DFT results

Task: estimate the HSE06 on r²SCAN geometries result for an O atom (bonded to 1 Ga and 2 Zn; 3.80 Å from the defect) at interstitial H (charge -1; as H on metal; nearest metals Ga at 1.6 Å, In at 2.3 Å, Zn at 2.7 Å, Ga at 3.0 Å and Ga at 3.0 Å) in low-density non-crystalline InGaZnO4 (mass density 4.75 g/cm³) (remark: such values missed their lab check; a learned potential made the glass; usually not the lowest form at this charge; includes a lasting rearrangement of the glass).
Answer: quadrupole coupling C_Q of ¹⁷O 5.57 MHz